Crystal; Space group; System; Functional; Remark; Result; experiment
In1 O1; I4/mmm; -; PBEsol on HSE06 bands with spin–orbit coupling; -; "one-third of the trace of the electron mobility tensor at 300 K 719.1 cm2/V·s; basal-plane component of the electron mobility tensor at 300 K 488.8 cm2/V·s; c-axis electron mobility at 300 K 1180 cm2/V·s; mean mobility of electrons parallel to the strained plane at T = 300 K 488.8 cm2/V·s; electron drift mobility at 300 K, perpendicular to the strain plane 1180 cm2/V·s; μ_p at 300 K (isotropic average) 83.67 cm2/V·s"; -
Mn1 Ti2 V3; R-3m; -; r2SCAN+rVV10; -; density of states N(E) averaged over approximately E_F ± 0.2 eV 1.183 states/eV per atom; -
La1 N2 Ta1 Te1; P4mm; -; DFT (PBEsol); -; V/N 20.3 Å^3/atom; -
C4 Hf3 Ta1; Pmmm; -; PET-OMat-S (machine-learned potential); -; formation energy -0.95 eV per atom; -
CH2N4; P1; -; HSE06+D3(BJ); without LO-TO splitting; ω_max(Γ) 3306 cm⁻¹; -
Ba2 O1 Te1; P4/nmm; under +1.5% shear between [001] and [100]; GLLB-SC; -; theoretical band gap 3.82 eV; unstrained Ba2 O1 Te1 (P4/nmm): optical gap = 3.0 eV (approximate value)
Al1 As1 O6 Sr2; Fm-3m; -; AM05; -; "average electronic part of the relative permittivity 4.123; long-wavelength index of refraction (isotropic average) 2.030; n_e − n_o 0.000"; -
Au1 Na1 Sn1 Zn2; I4mm; -; DFT (PBEsol); -; "density of states N(E) averaged over approximately E_F ± 0.2 eV 0.423 states/eV per atom; elastic constant C11 28.55 GPa; elastic constant C12 60.55 GPa; elastic constant C13 60.70 GPa; elastic constant C33 112.3 GPa; elastic constant C44 15.14 GPa"; -
Hg3 Pt1 Sn8; Pm-3m; -; SevenNet-l3i5 (machine-learned potential); -; formation energy -0.05 eV per atom; -
LiAlS2; I-42d; -; HSE06+BSE; -; refractive index at 589 nm including excitonic effects 2.200; -
Be1 Cd1 P4 Si2; I-4; -; HSE06 hybrid DFT; -; theoretical smallest direct gap 2.091 eV; -
Rh1 Ta2 V1; P4/mmm; -; DFT-LDA; -; min. optical phonon freq. at Γ (imag. as negative) 104.7 cm⁻¹; -
Ge1 Ta2 Ti3; R-3m; -; PBEsol+DMFT; -; theoretical band gap 0.00 eV; -
Cu3 Mg2 Nb1; P4/mmm; -; BEEF-vdW; -; formation energy -0.02 eV per atom; -
Al3 Mo1 Ti4; P4/mmm; -; HSE12s; -; density of states N(E) averaged over approximately E_F ± 0.2 eV 0.449 states/eV per atom; -
TiNiGe; P4/nmm; -; r2SCAN meta-GGA; doubtful; ρ(300 K) 43.1 μΩ·cm; -